DFT results

## monoclinic Tb2FeSi2 [C2/m]
r2SCAN results
mean Bader basin volume V_Bader of Tb: 18.0 Å³
mean Bader basin volume V_Bader of Fe: 15.8 Å³
mean Bader basin volume V_Bader of Si: 23.0 Å³